## CuAg₃Co₂ (P2/m, No. 10), at p = 4.5 GPa
GGA-PBEsol results
net magnetic moment μ: 0.6 μB/atom

## Mn₆BaNa₂O₁₄ (C2, No. 5)
PBE+U results
net magnetic moment μ: 0.8 μB/atom